* La4CuGe8 in Pmm2: r2SCAN average Bader charge of La 1.48 e, average Bader charge of Cu -0.32 e, average Bader charge of Ge -0.70 e
* MnRuIr2 in I4/mmm: r2SCAN average Bader charge of Mn 0.93 e, average Bader charge of Ru 0.11 e, average Bader charge of Ir -0.52 e